When an NbOI₂-type monolayer of NbOClI (Cl above, I below) (coherent reversal path at constant lattice, transition-state structure) is calculated with r2SCAN+rVV10 (remark: not checked against measurements), the smallest Nb-O separation for Nb atoms having 6 neighbors is 1.83 Å, the d_max(Nb–O) for 6-coordinated Nb is 2.05 Å, the smallest Nb-Cl separation for Nb atoms having 6 neighbors is 2.46 Å, the d_max(Nb–Cl) for 6-coordinated Nb is 2.59 Å, the smallest Nb-I separation for Nb atoms having 6 neighbors is 2.75 Å and the d_max(Nb–I) for 6-coordinated Nb is 2.86 Å.